Computed values

| Crystal | Space group | Case | observed | Method | Remark | Result |
|---|---|---|---|---|---|---|
| trigonal Mg2BaP2 | P-3m1 | - | - | optB88-vdW | doubtful: the cell isn't fully relaxed | theoretical lowest direct band-gap energy E_dir 1.781 eV |
| orthorhombic Al3AsSb2 | Imm2 | +2.4% (001) biaxial strain | - | DFT-LDA | - | frequency of the lowest Γ-point optical mode (negative values denote imaginary frequencies) 66.38 1/cm |
| Pb5C4Ge | R3m | at 1 GPa | - | GGA-PBEsol | - | volume 20.5 Å³/atom |
| InGa2Al2Sb5 | Imm2 | +2% biaxial strain in the (100) plane, other dimensions held | - | GGA-PBEsol | - | mean distance to the closest neighbouring atom 2.710 Å; distance from antimony to the closest atom in its first coordination shell 2.685 Å; longest Sb–neighbour distance in the first coordination sphere 2.829 Å |
| In3Al3PAs5 | Cm | - | - | DFT-LDA | doubtful: it includes the strain energy of another functional's geometry | E_form -0.34 eV per atom |
| tetragonal AuCsBr3 perovskite | - | - | - | GGA-PBE | - | frequency of the lowest Γ-point optical mode (negative values denote imaginary frequencies) 24.34 1/cm |
| PtBiSb | R3 | -1.5% biaxial strain in the (0001) plane | - | r²SCAN | - | D(E) averaged from about 0.4 eV below to about 0.4 eV above EF 0.229 states/eV per atom; ΔE vs. the undeformed cell 5.326 meV per atom; mean biaxial stress (tension positive) -2.501 GPa |
| tetragonal SnSiO4 | I-4 | - | - | HSE | - | theoretical lowest direct band-gap energy E_dir 5.170 eV |
| tetragonal GaIn2Sb3 | I-4m2 | - | - | PET-OMat-S (machine-learned potential) | - | Hill shear modulus 19.42 GPa; E_Hill 49.60 GPa; stiffness matrix element C11 66.45 GPa; stiffness matrix element C12 15.56 GPa; stiffness matrix element C13 28.95 GPa; stiffness matrix element C33 54.08 GPa |
| ferroelectric LiNbO3 | R3c | started as R3c | density = 4.64 g/cm³ (trigonal, X-ray density), a = 5.15, c = 13.864 Å (single crystal, 298 K, congruent composition) | GGA-PBE | - | mass density 4.516 g/cm³; mean distance to the closest neighbouring atom 1.924 Å; unit cell dimension a 5.186 Å; unit-cell edge length c 14.01 Å; smallest separation between any niobium atom and another atom 1.885 Å |
| cubic NiTiLa2O6 | Fm-3m | - | - | r²SCAN | - | net spin moment 0.20 μB per atom |
| tetragonal HfZrO4 | P4/mmm | - | - | GGA-PBE | - | mass density 8.322 g/cm³; mean distance to the closest neighbouring atom 2.209 Å; unit cell dimension a 3.611 Å; unit-cell edge length c 5.107 Å; average distance from the Hf site to its 8 nearest neighbors 2.208 Å |
| orthorhombic Zr2LaKO6 | Pmm2 | - | - | SevenNet-l3i5 (machine-learned potential) | without LO-TO splitting | highest phonon wavenumber at q = 0 (without LO–TO splitting) 720 1/cm |
| Al2SeS | - | 2D slab, isotropic in-plane strain of -2% | - | GGA-PBE | - | mean distance to the closest neighbouring atom 2.378 Å; vertical height h between the lowest and highest atoms 4.895 Å; distance from aluminum to the closest atom in its first coordination shell 2.333 Å; longest Al–neighbour distance in the first coordination sphere 2.595 Å |
| monoclinic soda ash | - | - | - | revPBE+D3(BJ) | - | effective mass of electrons 0.64 m_e |
| cubic Y2Mg3As4 | P-43m | - | - | mBJ | - | effective mass of electrons 0.50 m_e |